formula	symmetry	system	theory	result
AsIn3O7	C2221	-	HSE	calculated least direct gap 2.77 eV; calculated band gap with spin-orbit coupling 2.52 eV
Pr2NdSi2	P4/mbm	(111) surface	r²SCAN	surface energy 1.11 J/m2
AgGa5Se4S4	P-4	-	HSE	calculated band gap 2.02 eV
L12 Rh3V	-	-	r²SCAN	bulk modulus 280 GPa
In12V(PF6)11F6	P-3m1	-	r²SCAN	density 3.62 g/cm³; energy above competing phases 59 meV/atom; cohesive energy 4.03 eV/atom
KN2P	I-42d	(001)-oriented surface	r2SCAN+rVV10	surface energy 1.47 J/m2
B7Fe2	Pbam	-	r²SCAN	formation energy -0.10 eV/atom
ordered Mg0.2Cd0.8S	I-4	-	r²SCAN	bulk modulus 60 GPa
LaSnO	P4/nmm	-	r2SCAN+rVV10	volume 24.1 Å³/atom
cubic O3SrV	Pm-3m	-	r2SCAN+U	formation energy -2.94 eV/atom
NbF4	I4/mmm	(001) surface	r²SCAN	surface energy 0.11 J/m2
Ca2Rh3Si5	C2/c	(20-1) surface	r²SCAN	surface energy 1.26 J/m2